First-principles data

compound & symmetry & case & functional & remark & intrinsic resistivity at 300 K [μΩ cm] \\
\hline
HfTiSi2 & Pmc2_1, no. 26 & lattice fixed to that of TiNbSi2 & PBEsol & - & 17.0 \\
Cu2AlTi & P4/nmm, no. 129 & - & PBEsol & - & 19.0 \\
Ga3RuMg2 & R-3m, no. 166 & - & r²SCAN & - & 30.9 \\
CdPt2Ca2 & Immm, no. 71 & - & r²SCAN & - & 10.8 \\
MoNb5CN5 & P3m1, no. 156 & - & r²SCAN & doubtful & 36.6 \\
Zn3CuSc2 & R-3m, no. 166 & - & PBEsol & doubtful & 35.3 \\
Ni2NbSi2 & P4/mbm, no. 127 & - & PBEsol & - & 32.0 \\
InCuPd2 & P4/mmm, no. 123 & - & PBEsol & - & 6.8 \\